Relaxed structures from a DFT study of an O vacancy near the interface of Al2O3 on In-terminated InP(001)

They can include metastable forms and reference structures, such as a clean host or a free molecule. Learned potentials proposed many of the starting structures, and made any amorphous part.

A periodic cell (Al58H2In56O97P48, charge +2), relaxed in HSE06:
261
Lattice="11.8136 0 0 0 11.8136 0 0.3338 0.4991 31.6408" pbc="T T T"
In 0.445 0.164 0.084
In 11.439 6.359 0.106
O 7.853 10.869 0.116
In 2.67 3.38 0.241
In 6.338 5.729 0.19
In 8.987 3.092 0.325
In 6.035 0.04 0.487
In 8.904 9.266 0.928
In 2.867 9.144 1.07
P 4.448 4.724 1.641
P 10.317 4.724 1.734
P 1.506 1.749 1.817
P 7.388 1.767 1.774
P 1.304 7.425 1.842
P 7.32 7.523 1.826
P 10.615 10.812 1.876
P 4.522 10.658 2.088
In 11.829 3.237 3.223
In 5.883 3.278 3.213
In 8.959 0.326 3.262
In 3.019 6.111 3.253
In 8.855 6.133 3.308
In 11.844 9.137 3.328
In 2.953 0.384 3.4
In 5.969 9.02 3.414
P 1.542 4.65 4.723
P 10.371 7.619 4.747
P 7.503 10.59 4.719
P 4.527 1.792 4.783
P 10.378 1.805 4.767
P 7.388 4.664 4.762
P 4.413 7.603 4.799
P 1.548 10.588 4.791
In 6.011 0.254 6.196
In 11.86 0.282 6.206
In 3.018 3.228 6.244
In 8.901 3.236 6.248
In 0.088 6.163 6.19
In 5.954 6.157 6.244
In 8.941 9.121 6.229
In 3.012 9.137 6.276
P 1.552 1.73 7.688
P 7.464 1.721 7.708
P 4.498 4.683 7.721
P 10.425 4.7 7.682
P 1.543 7.63 7.705
P 7.454 7.649 7.685
P 4.535 10.607 7.692
P 10.417 10.598 7.691
In 3.051 0.27 9.148
In 11.902 3.219 9.15
In 8.966 6.192 9.138
In 8.956 0.254 9.17
In 5.997 3.212 9.166
In 3.038 6.171 9.171
In 6.002 9.129 9.164
In 11.889 9.121 9.157
P 4.53 1.732 10.638
P 10.457 1.722 10.633
P 1.557 4.7 10.639
P 7.506 4.704 10.603
P 4.552 7.621 10.632
P 10.437 7.641 10.65
P 1.57 10.598 10.611
P 7.49 10.585 10.649
In 3.049 9.107 12.034
In 11.93 0.244 12.108
In 6.042 0.284 12.098
In 3.054 3.228 12.071
In 8.997 3.241 12.052
In 6.072 6.178 12.099
In 11.92 6.176 12.125
In 8.954 9.099 12.113
P 7.538 1.799 13.538
P 4.593 4.667 13.531
P 4.553 10.546 13.486
P 1.595 1.756 13.562
P 10.454 4.676 13.6
P 1.607 7.67 13.582
P 10.421 10.584 13.583
P 7.544 7.61 13.652
In 3.121 0.238 14.905
In 3.18 6.204 14.941
In 8.99 0.327 15.01
In 6.051 3.219 15.037
In 11.873 9.087 15.035
In 6.048 9.173 15.011
In 11.911 3.187 15.057
In 8.989 6.072 15.135
P 4.771 1.482 16.412
P 1.782 4.636 16.378
P 1.518 10.725 16.389
P 7.393 10.8 16.444
P 4.688 7.575 16.513
P 10.468 1.715 16.586
P 10.593 7.466 16.633
P 7.475 4.619 16.665
In 2.999 9.062 17.51
In 8.932 9.133 17.458
In 3.251 2.983 17.614
In 0.411 0.545 18.039
In 0.65 6.118 18.016
In 8.901 3.018 18.12
In 6.4 6.419 18.123
In 6.119 0.389 18.415
O 7.334 8.188 18.441
O 1.507 7.906 18.514
O 1.595 2.156 18.651
O 7.876 1.403 19.122
O 4.527 3.433 19.188
H 9.676 4.058 19.266
O 8.757 10.198 19.331
O 2.73 10.11 19.372
O 4.339 0.73 19.721
O 3.602 6.124 19.746
O 5.676 10.33 19.719
O 0.79 4.827 19.773
Al 7.17 9.354 19.758
Al 1.378 9.006 19.861
O 11.607 11.803 19.959
Al 1.215 3.089 20.066
Al 4.761 4.906 20.107
O 6.264 5.853 20.185
O 11.459 9.288 20.17
Al 10.164 10.721 20.287
Al 4.026 10.893 20.308
Al 4.429 2.284 20.698
O 11.493 2.598 20.792
Al 8.01 1.446 20.921
O 6.296 2.191 21.088
O 2.602 3.002 21.171
Al 3.242 6.87 21.237
O 2.277 8.318 21.236
O 7.243 8.331 21.18
O 9.694 0.486 21.36
Al 0.648 5.472 21.371
Al 11.483 0.969 21.556
O 4.799 4.006 21.649
O 11.726 6.996 21.592
O 8.57 3.065 21.663
Al 10.959 8.607 21.75
O 9.579 9.848 21.778
Al 6.392 6.83 21.886
Al 10.292 3.227 22.017
O 3.232 10.663 22.037
O 7.346 11.909 21.985
O 2.259 5.626 22.14
Al 6.724 3.689 22.169
O 4.281 1.214 22.28
O 11.027 4.788 22.341
O 4.629 6.918 22.309
O 1.22 0.822 22.478
Al 3.148 4.052 22.611
Al 8.29 8.696 22.598
Al 5.972 1.022 22.685
Al 2.213 9.301 22.748
O 7.028 5.358 22.794
O 9.71 7.638 22.79
O 0.383 9.275 22.819
Al 2.88 0.381 22.934
Al 8.957 11.373 22.914
Al 10.803 6.372 23.041
O 11.01 2.121 23.196
O 6.454 2.598 23.521
O 7.103 7.707 23.506
O 1.592 3.695 23.701
O 10.716 11.412 23.788
Al 0.981 2.01 23.89
O 2.951 8.134 23.907
O 8.308 9.945 23.883
O 8.747 1.041 23.962
O 4.171 4.714 23.962
Al 3.834 6.529 24.056
Al 11.822 10.194 24.269
O 1.819 10.334 24.444
O 2.702 1.268 24.483
Al 7.058 6.213 24.514
O 11.744 6.379 24.526
O 6.118 12.127 24.468
Al 7.297 1.63 24.657
Al 10.281 1.027 24.807
Al 1.169 5.031 24.823
O 5.303 6.764 25.067
Al 7.838 8.916 25.236
O 11.919 1.542 25.374
O 2.55 5.931 25.385
Al 2.472 8.985 25.381
O 10.86 9.23 25.442
Al 5.078 4.502 25.477
O 6.884 4.683 25.506
O 8.303 7.128 25.579
O 6.154 9.49 25.625
Al 11.567 7.646 25.862
Al 3.577 1.41 26.05
Al 5.938 11.229 25.997
O 9.917 3.753 26.113
O 7.698 2.2 26.165
O 4.547 2.941 26.175
Al 5.291 8.101 26.279
O 0.92 4.278 26.394
O 1.26 8.309 26.438
O 9.6 12.057 26.406
Al 8.233 3.812 26.611
O 3.674 8.693 26.587
O 4.439 11.806 26.653
O 8.48 9.502 26.816
Al 10.126 10.326 26.84
Al 0.604 0.973 26.939
Al 2.499 5.059 27.149
O 4.417 5.281 27.081
O 10.754 6.669 27.072
O 11.998 11.118 27.081
Al 11.264 3.606 27.165
Al 8.929 6.676 27.207
O 2.247 1.413 27.259
O 6.809 11.901 27.438
Al 8.27 1.147 27.528
O 6.349 7.43 27.503
O 8.286 5.179 27.764
O 11.357 1.985 27.949
Al 2.484 8.029 27.898
Al 4.643 3.603 27.974
O 1.697 6.392 28.052
O 2.896 3.747 28.346
Al 7.492 8.886 28.316
O 8.16 2.818 28.381
Al 11.817 6.154 28.45
O 10.711 9.47 28.383
Al 5.365 6.271 28.488
O 4.722 1.996 28.617
Al 5.263 12.082 28.565
O 11.537 4.444 28.743
O 8.712 7.562 28.669
O 5.9 9.671 28.701
Al 0.33 10.394 28.684
O 3.951 7.434 28.773
Al 2.908 1.854 28.917
O 5.873 4.58 28.905
O 1.866 9.495 28.902
O 9.08 0.519 29.072
Al 7.61 4.284 29.152
O 3.539 11.877 29.29
Al 10.639 1.247 29.411
Al 9.904 8.458 29.647
O 11.308 7.123 29.744
Al 5.041 8.52 29.686
O 8.4 9.675 29.68
O 11.74 11.722 29.818
Al 2.891 10.477 30.021
Al 7.964 11.309 30.016
O 1.572 2.135 30.094
Al 0.472 3.546 30.129
O 5.995 7.085 30.103
O 6.346 12.07 30.055
O 10.784 2.556 30.666
H 4.115 3.126 30.782
O 7.96 4.751 30.822
O 4.041 9.38 30.786
O 1.188 4.772 31.158
O 10.314 8.523 31.379
O 2.028 10.873 31.481

A periodic cell (Al58H2In56O97P48, charge +1, net moment 1 μB), relaxed in HSE06:
261
Lattice="11.8136 0 0 0 11.8136 0 0.3338 0.4991 31.6408" pbc="T T T"
In 0.474 0.082 0.005
O 7.904 10.712 0.025
In 2.716 3.291 0.243
In 11.492 6.275 0.173
In 9.007 3.048 0.26
In 6.113 11.729 0.396
In 2.934 9.014 0.881
In 8.933 9.152 0.938
P 4.513 4.698 1.551
P 7.405 1.69 1.69
P 10.308 4.644 1.741
P 7.29 7.414 1.736
P 1.508 1.649 1.784
P 1.365 7.383 1.824
P 10.64 10.727 1.849
P 4.534 10.556 1.967
In 5.895 3.209 3.141
In 8.971 0.25 3.22
In 11.834 3.148 3.203
In 3.063 6.043 3.218
In 2.971 0.275 3.338
In 8.824 6.065 3.272
In 5.96 8.937 3.344
In 0.057 9.079 3.318
P 4.518 1.727 4.721
P 10.362 1.739 4.749
P 1.544 4.594 4.683
P 7.366 4.596 4.735
P 10.355 7.56 4.708
P 7.48 10.525 4.671
P 4.416 7.552 4.779
P 1.555 10.536 4.784
In 5.991 0.197 6.169
In 11.847 0.226 6.2
In 3.005 3.158 6.214
In 8.879 3.178 6.234
In 0.066 6.101 6.168
In 5.939 6.096 6.232
In 8.92 9.065 6.204
In 3.003 9.076 6.273
P 1.52 1.692 7.684
P 7.423 1.678 7.695
P 4.46 4.636 7.705
P 10.387 4.658 7.674
P 1.504 7.587 7.692
P 7.423 7.606 7.677
P 4.503 10.571 7.688
P 10.379 10.555 7.679
In 3.005 0.227 9.165
In 8.915 0.217 9.173
In 5.954 3.173 9.172
In 11.858 3.179 9.162
In 2.994 6.127 9.171
In 8.92 6.147 9.154
In 5.961 9.086 9.173
In 11.849 9.082 9.164
P 4.466 1.716 10.648
P 10.391 1.701 10.649
P 1.498 4.681 10.646
P 7.437 4.677 10.63
P 4.484 7.596 10.644
P 1.502 10.576 10.635
P 10.387 7.61 10.657
P 7.434 10.563 10.652
In 5.979 0.266 12.112
In 2.982 3.211 12.101
In 8.929 3.218 12.1
In 5.983 6.149 12.143
In 2.967 9.068 12.074
In 8.906 9.084 12.125
In 11.857 0.232 12.158
In 11.859 6.149 12.163
P 4.454 10.559 13.493
P 1.492 1.788 13.603
P 7.451 1.777 13.579
P 4.472 4.666 13.589
P 10.389 4.659 13.642
P 7.483 7.6 13.649
P 1.512 7.653 13.64
P 10.344 10.564 13.623
In 3.023 0.264 14.932
In 5.981 9.186 14.979
In 8.911 0.309 15.07
In 5.935 3.197 15.079
In 3.001 6.133 15.06
In 11.768 9.062 15.132
In 11.837 3.216 15.184
In 8.952 6.104 15.174
P 1.397 10.776 16.408
P 4.618 1.511 16.477
P 4.602 7.607 16.459
P 7.276 10.788 16.482
P 7.415 4.614 16.642
P 1.553 4.727 16.615
P 10.383 1.679 16.666
P 10.487 7.479 16.748
In 2.952 9.135 17.458
In 8.81 9.142 17.554
In 3.028 2.973 17.691
In 6.322 6.466 17.986
In 0.3 0.495 18.207
In 8.809 3.022 18.161
O 1.482 7.972 18.384
In 6.03 0.383 18.457
In 0.465 6.194 18.491
O 7.29 8.138 18.626
O 1.475 2.087 18.823
O 7.694 1.492 19.196
O 4.409 3.367 19.201
H 9.554 4.057 19.326
O 2.68 10.161 19.322
O 8.614 10.267 19.377
O 3.368 6.056 19.738
O 4.322 0.719 19.8
Al 1.304 9.022 19.764
O 5.623 10.288 19.823
Al 7.122 9.336 19.926
O 0.663 4.669 19.973
Al 4.569 4.875 20.035
O 6.064 5.854 20.011
O 11.414 9.395 20.003
O 11.469 11.862 20.13
Al 1.071 2.986 20.276
Al 10.086 10.694 20.334
Al 3.965 10.872 20.33
O 11.689 6.989 20.655
Al 4.315 2.284 20.762
Al 7.887 1.535 20.994
O 11.342 2.557 21.033
O 2.236 8.355 21.127
O 6.182 2.297 21.233
O 2.564 2.998 21.242
Al 3.06 6.843 21.225
O 9.458 0.54 21.373
O 7.133 8.286 21.41
Al 0.375 5.557 21.474
Al 10.935 8.372 21.504
O 4.703 4.118 21.645
Al 6.152 6.779 21.553
O 9.562 9.597 21.63
Al 11.293 0.89 21.831
O 8.447 3.164 21.791
O 3.156 10.678 21.998
Al 10.197 3.349 22.189
Al 6.629 3.805 22.224
O 2.069 5.684 22.2
O 4.515 6.979 22.217
O 7.218 12.086 22.168
O 4.184 1.246 22.369
O 1.179 0.937 22.54
O 10.843 4.965 22.491
Al 3.052 4.136 22.607
Al 2.115 9.291 22.632
O 6.829 5.589 22.707
O 9.826 7.439 22.676
Al 8.46 8.623 22.674
O 0.3 9.106 22.662
Al 5.854 1.181 22.82
Al 8.857 11.64 22.994
Al 2.783 12.149 22.983
O 10.742 11.527 23.301
O 10.94 2.304 23.436
O 6.32 2.824 23.712
O 1.644 3.709 23.789
Al 10.176 6.143 23.829
O 2.83 8.167 23.831
O 8.371 10.116 23.785
O 4.166 4.811 23.947
Al 1.001 2.044 23.966
Al 11.675 10.222 23.964
Al 3.771 6.638 24.127
O 7.598 7.827 24.09
O 8.716 1.226 24.154
O 1.689 10.408 24.212
Al 6.739 6.363 24.391
O 11.853 6.361 24.497
O 6.046 0.502 24.581
O 2.711 1.202 24.553
Al 7.223 1.788 24.834
Al 1.22 5.092 24.861
Al 10.247 1.599 25.048
O 5.218 7.107 25.017
Al 2.345 9.113 25.241
Al 7.809 9.221 25.169
Al 5.166 4.241 25.27
O 6.889 4.865 25.342
O 12.017 1.443 25.423
O 9.614 6.931 25.441
O 10.921 9.413 25.356
O 2.606 5.988 25.453
O 6.159 9.666 25.614
Al 11.454 7.643 25.779
O 10.165 3.293 25.942
Al 8.496 4.064 25.942
Al 5.929 11.335 26.041
Al 3.574 1.345 26.074
O 4.669 2.778 26.117
O 7.717 2.496 26.32
O 1.232 8.307 26.321
O 1.045 4.282 26.441
O 3.596 9.045 26.422
O 9.652 12.177 26.407
Al 5.267 8.351 26.507
O 8.601 9.489 26.729
Al 10.244 10.408 26.817
O 4.459 11.818 26.792
O 4.619 5.146 26.879
Al 0.671 0.947 27.01
Al 2.682 5.092 27.122
Al 9.436 6.502 27.147
O 6.732 7.313 27.125
Al 11.416 3.572 27.209
O 11.196 6.585 27.219
O 12.01 11.123 27.176
O 2.309 1.437 27.328
O 6.86 12.055 27.385
O 8.749 4.927 27.478
Al 8.4 1.169 27.552
Al 2.516 8.114 27.644
Al 4.847 3.55 27.851
O 11.453 1.979 28.016
Al 5.711 6.146 28.071
O 1.998 6.43 28.135
O 4.302 7.482 28.088
Al 7.688 8.656 28.118
O 3.117 3.78 28.314
O 6.009 9.411 28.291
O 10.738 9.434 28.408
O 6.283 4.465 28.528
O 8.934 7.366 28.545
Al 5.31 12.151 28.54
Al 0.34 6.114 28.585
O 4.865 2.041 28.689
O 8.759 2.537 28.766
O 11.689 4.415 28.792
O 1.908 9.498 28.8
Al 0.322 10.393 28.763
Al 3.026 1.927 28.95
Al 7.991 4.112 28.927
O 9.151 11.987 28.964
O 3.633 11.915 29.325
Al 10.46 1.319 29.378
Al 5.135 8.39 29.405
Al 10.004 8.324 29.628
O 8.341 9.387 29.637
O 6.011 6.908 29.813
O 11.514 7.1 29.814
O 11.692 11.768 29.844
Al 2.975 10.442 29.882
Al 8.012 11.061 29.927
O 6.381 11.814 29.973
O 1.697 2.155 30.123
Al 0.519 3.479 30.185
O 4.108 9.221 30.518
O 8.117 4.724 30.619
O 10.851 2.509 30.731
H 4.209 3.055 30.813
O 1.245 4.73 31.19
O 2.078 10.766 31.347
O 10.3 8.388 31.381
In 6.74 6.126 31.594

A periodic cell (Al58H2In56O97P48), relaxed in HSE06:
261
Lattice="11.8136 0 0 0 11.8136 0 0.3338 0.4991 31.6408" pbc="T T T"
In 0.495 0.142 0.06
In 6.418 5.702 0.051
O 7.84 10.8 0.094
In 8.996 3.055 0.204
In 2.734 3.319 0.225
In 11.491 6.313 0.159
In 6.06 0.03 0.429
In 8.913 9.221 0.892
In 2.918 9.109 0.988
P 4.505 4.729 1.582
P 7.412 1.757 1.72
P 10.303 4.661 1.713
P 1.534 1.713 1.816
P 1.354 7.421 1.842
P 7.32 7.478 1.786
P 10.628 10.773 1.856
P 4.545 10.637 2.046
In 8.966 0.296 3.221
In 11.828 3.198 3.197
In 5.899 3.259 3.163
In 3.055 6.08 3.224
In 8.851 6.092 3.272
In 0.037 9.113 3.315
In 2.969 0.333 3.384
In 5.975 8.989 3.371
P 1.543 4.628 4.696
P 7.381 4.637 4.748
P 10.362 7.586 4.725
P 7.496 10.568 4.696
P 4.531 1.775 4.754
P 10.37 1.774 4.752
P 4.42 7.585 4.786
P 1.545 10.563 4.791
In 5.996 0.226 6.181
In 11.844 0.254 6.2
In 3.004 3.195 6.225
In 8.886 3.203 6.235
In 0.072 6.128 6.176
In 5.943 6.128 6.233
In 8.925 9.09 6.211
In 3.001 9.103 6.27
P 1.527 1.71 7.686
P 7.437 1.7 7.703
P 4.471 4.662 7.71
P 10.396 4.676 7.678
P 1.515 7.607 7.698
P 7.43 7.626 7.682
P 4.508 10.588 7.69
P 10.389 10.574 7.685
In 3.009 0.239 9.161
In 8.921 0.228 9.172
In 5.96 3.187 9.169
In 11.862 3.189 9.159
In 3.001 6.141 9.171
In 8.924 6.158 9.151
In 5.963 9.099 9.171
In 11.854 9.094 9.162
P 4.478 1.72 10.64
P 10.403 1.704 10.645
P 1.509 4.684 10.639
P 7.449 4.681 10.624
P 4.496 7.599 10.64
P 1.512 10.58 10.629
P 7.445 10.565 10.646
P 10.396 7.613 10.651
In 5.987 0.264 12.102
In 2.99 3.208 12.09
In 8.937 3.214 12.091
In 5.992 6.146 12.136
In 2.972 9.064 12.063
In 8.911 9.078 12.119
In 11.864 0.227 12.15
In 11.863 6.143 12.152
P 4.469 10.545 13.471
P 1.508 1.775 13.585
P 7.465 1.766 13.563
P 10.4 4.647 13.628
P 4.487 4.654 13.574
P 1.521 7.64 13.621
P 7.496 7.584 13.639
P 10.355 10.552 13.61
In 3.039 0.245 14.909
In 3.01 6.118 15.039
In 5.991 9.168 14.962
In 8.918 0.29 15.058
In 5.948 3.179 15.065
In 11.774 9.037 15.115
In 11.845 3.193 15.163
In 8.959 6.079 15.169
P 4.643 1.475 16.443
P 4.607 7.586 16.431
P 1.418 10.742 16.372
P 7.287 10.76 16.459
P 10.408 1.647 16.639
P 7.429 4.579 16.63
P 1.575 4.691 16.58
P 10.503 7.45 16.727
In 2.964 9.111 17.447
In 8.815 9.104 17.529
In 3.045 2.926 17.654
In 6.31 6.427 17.964
In 8.828 2.968 18.149
In 0.321 0.439 18.174
O 1.494 7.939 18.36
In 6.037 0.334 18.451
In 0.506 6.146 18.462
O 7.28 8.108 18.572
O 1.507 2.024 18.78
O 7.772 1.374 19.125
O 4.415 3.307 19.157
H 9.596 4.034 19.27
O 2.677 10.118 19.308
O 8.625 10.202 19.352
O 4.301 0.661 19.74
O 3.347 5.971 19.691
Al 1.308 8.97 19.757
O 5.626 10.243 19.802
O 0.696 4.58 19.909
Al 7.124 9.278 19.904
Al 4.57 4.806 20.009
O 6.031 5.824 19.959
O 11.414 9.324 19.998
O 11.52 11.768 20.084
Al 1.111 2.902 20.245
Al 10.092 10.633 20.321
Al 3.962 10.829 20.322
O 11.742 6.936 20.619
Al 4.358 2.209 20.736
Al 7.949 1.378 20.938
O 11.395 2.437 20.995
O 6.23 2.129 21.095
O 2.261 8.315 21.11
O 2.582 2.915 21.239
Al 3.074 6.794 21.164
O 9.511 0.418 21.329
Al 0.437 5.484 21.393
O 7.142 8.208 21.358
Al 10.952 8.321 21.496
O 4.749 3.981 21.584
Al 6.184 6.689 21.554
O 9.551 9.546 21.621
O 8.514 3.014 21.663
Al 11.342 0.774 21.796
O 3.153 10.638 21.99
Al 10.234 3.231 22.108
Al 6.67 3.618 22.086
O 7.282 11.912 22.114
O 2.095 5.636 22.151
O 4.527 6.894 22.159
O 4.256 1.139 22.325
O 10.911 4.854 22.366
O 1.205 0.881 22.549
O 6.959 5.372 22.479
Al 3.048 4.054 22.61
O 9.848 7.369 22.606
Al 2.132 9.248 22.633
Al 8.442 8.537 22.66
O 0.318 9.044 22.672
Al 5.931 1.025 22.783
Al 8.916 11.464 22.996
Al 2.828 12.132 22.989
O 10.807 11.444 23.227
O 10.925 2.276 23.437
O 6.479 2.626 23.538
Al 10.156 5.95 23.623
O 1.563 3.705 23.753
O 2.839 8.093 23.798
Al 0.992 2.022 23.949
O 4.121 4.745 23.868
O 8.473 9.931 23.854
Al 3.734 6.539 23.977
O 7.517 7.638 23.967
Al 11.729 10.189 23.98
O 8.768 1.068 24.148
Al 7.625 5.884 24.078
O 1.737 10.315 24.245
O 2.754 1.249 24.524
O 11.639 6.317 24.584
O 6.105 12.196 24.558
Al 7.264 1.693 24.777
Al 1.107 5.068 24.859
O 5.128 6.761 25.006
Al 10.227 1.597 25.076
O 6.927 4.805 25.31
Al 8.076 8.898 25.274
Al 2.343 8.958 25.263
O 12.007 1.436 25.411
Al 5.088 4.775 25.373
O 2.535 5.911 25.387
O 10.932 9.513 25.399
O 6.281 9.519 25.594
O 9.339 7.521 25.742
Al 11.302 7.717 25.85
Al 3.683 1.474 26.034
O 10.104 3.315 25.972
Al 6.019 11.214 26.044
O 4.625 3.059 26.088
Al 8.419 4.019 26.064
Al 5.324 8.125 26.109
O 7.703 2.424 26.263
O 0.963 4.262 26.442
O 1.181 8.284 26.375
O 3.658 8.772 26.398
O 9.674 0.44 26.488
O 4.533 11.865 26.71
O 8.538 9.68 26.872
Al 10.214 10.484 26.864
Al 0.721 0.969 26.985
Al 2.579 5.081 27.115
O 4.484 5.35 27.056
Al 11.355 3.575 27.238
O 11.03 6.525 27.198
O 12.026 11.166 27.216
O 2.357 1.463 27.269
Al 9.267 6.629 27.255
O 6.513 7.451 27.3
O 6.889 12.022 27.418
O 8.604 5.028 27.507
Al 8.365 1.235 27.602
Al 2.545 8.081 27.759
Al 4.779 3.655 27.853
O 11.487 1.98 28.031
O 1.886 6.41 28.1
O 3.033 3.79 28.331
Al 5.507 6.323 28.322
Al 7.622 8.845 28.252
O 10.774 9.428 28.406
Al 12.046 6.123 28.547
Al 5.34 12.179 28.516
O 4.843 2.083 28.59
O 4.109 7.555 28.561
O 8.508 2.665 28.724
O 6.125 4.616 28.664
O 8.807 7.463 28.676
O 6.074 9.676 28.669
O 11.629 4.42 28.813
Al 0.369 10.371 28.755
Al 3.026 1.938 28.905
O 1.954 9.527 28.857
Al 7.832 4.229 28.978
O 9.168 12.125 29.053
O 3.646 11.95 29.304
Al 10.624 1.218 29.413
Al 5.137 8.553 29.591
Al 9.986 8.402 29.668
O 8.46 9.541 29.745
O 11.452 7.105 29.803
O 11.764 11.712 29.889
O 6.047 7.072 29.987
Al 2.988 10.514 29.956
Al 7.98 11.192 29.976
O 6.401 12.054 30.018
O 1.705 2.153 30.12
Al 0.536 3.491 30.169
O 10.872 2.488 30.72
O 8.077 4.798 30.676
O 4.13 9.388 30.715
H 4.243 3.064 30.827
O 1.252 4.729 31.196
O 10.359 8.446 31.419
O 2.1 10.861 31.425
